## K3PuZr2Te6 in C2/m
r²SCAN+rVV10 results
magnetization M: 0.00 Bohr magnetons per atom